Calculated properties

formula  symmetry  system  functional  remark  surface energy per unit area [J m-2]
Sr-Co-Ni compound SrCoNi2  R-3m, No. 166  (11-20) face, 4.0 Å thick  DFT-PBEsol  -  1.56
Y-Zr-Zn compound Y2ZrZn3  P-3m1, No. 164  (10-10) face, 16.8 Å thick  r2SCAN+SOC  doubtful: it includes the strain energy of another functional's geometry  1.35
Fe-Pt-Cu compound FePtCu2  I-4m2, No. 119  (100) face, 7.4 Å thick  DFT-HSE06  doubtful: it includes the strain energy of another functional's geometry  1.66
(10-10)-oriented In2Hf4BN surface  P-3m1, No. 164  11.5 Å thick  PET-MAD-S 1.6 (machine-learned potential)  -  2.35
La-Pt-Ga compound La2PtGa  P21/m, No. 11  (100) face, 11.4 Å thick  DFT-PBEsol  -  0.93
(100)-oriented InBa2O3F surface  P4/nmm, No. 129  10.4 Å thick  DFT-r2SCAN  -  0.80
barium iron selenide (BaFe2Se4)  I4/m, No. 87  (101) face, 4.3 Å thick  vdW-DF-cx  not the ground state; doubtful: it includes the strain energy of another functional's geometry  0.66
Fe-Co-Pt compound FeCo2Pt  I-4m2, No. 119  (100) face, 5.4 Å thick  PET-OMat-S (machine-learned potential)  -  2.34
lanthanum tantalum germanide (LaTaGe)  P4/nmm, No. 129  (100) face, 4.0 Å thick  DFT-r2SCAN  -  1.55
(101)-oriented ThCr2Si2-type Co2LaP2 surface  I4/mmm, No. 139  3.5 Å thick  DFT (LDA)  doubtful: it includes the strain energy of another functional's geometry  1.69
Fe-Ni compound Fe2Ni5  C2/m, No. 12  (100) face, 15.0 Å thick  DFT-PBEsol  -  2.64
(11-20)-oriented Sc4GaC2Bi surface  P-6m2, No. 187  8.4 Å thick  DFT (LDA)  doubtful: it includes the strain energy of another functional's geometry  1.43
hafnium cobalt arsenide (HfCo4As2)  P42/mnm, No. 136  (100) face, 3.5 Å thick  PET-OMat-S (machine-learned potential)  -  1.75
(110)-oriented Cd2SSe surface  I-42d, No. 122  8.4 Å thick  r2SCAN+D4  -  0.49
(10-11)-oriented anti-CdCl2-type Y2C surface  -  9.1 Å thick  DFT-r2SCAN  -  1.26
Sc3Zr2N4  R-3m  (10-11) surface, 5.5 Å film  HISS  doubtful: it includes the strain energy of another functional's geometry  2.52